compound  symmetry  system  experimental value  functional  remark  result
ferroelectric lithium niobate  R3c  (11-20)-plane biaxial strain: +0.5%  unstrained LiNbO3 (R3c): band gap 4.0 eV (approximate)  HSE06 hybrid DFT  -  computed bandgap energy 5.11 eV
ordered Ba$_{0.5}$Ca$_{0.5}$AgZn  P-3m1  -  -  r2SCAN+SOC  -  V/N 25.5 A^3/atom
silver thiophosphate  Pmn2$_{1}$  (100)-plane biaxial strain: -1%  -  GGA-PBEsol  doubtful  ε(0) 10.1
TiPtAl  P6$_{3}$/mmc  uniaxial strain ∥ [11-20]: -1.2%  -  r2SCAN meta-GGA  -  DOS near E$_{F}$ (about ±0.2 eV) 0.627 states/eV per atom; strain-induced change in total energy 1.478 meV per atom; axial stress under uniaxial loading (tensile positive) -2.749 GPa
ordered PbSe$_{0.5}$S$_{0.5}$  P4/mmm  -  -  GGA-PBEsol  -  bulk modulus K 56 GPa
Ru$_{2}$Ni  I4/mmm  -  -  WC  -  V/N 12.6 A^3/atom
HfNbNi  Ima2  -  -  r2SCAN meta-GGA  -  formation energy -0.25 eV per atom
Ir$_{2}$CuZn$_{4}$  Cmmm  at the lattice parameters of Ir$_{2}$AuZn$_{4}$  -  GGA-PBEsol  -  electron-phonon resistivity at 300 K 6.9 μΩ cm